First-principles data

- Ca₂AuCu₃Ge₄ [#115], V(Ca)⁰, pure-element reservoirs, 30-atom supercell: r2SCAN defect formation energy 3.7 eV
- Pd₃Au₄Bi [#139], V(Au)⁰, pure-element reservoirs, 32-atom supercell: SOGGA (remark: doubtful: it includes the strain energy of another functional's geometry) defect formation energy 1.3 eV
- Cd4Sn5GeO16 [P-1], neutral Cd vacancy (site 2 of 2), 26-atom cell, from the pure elements: PBEsol defect formation energy 5.2 eV
- Y5Ir2Pb [Fmmm], neutral Y vacancy (site 2 of 3), 32-atom cell, from the pure elements: PBEsol defect formation energy 2.5 eV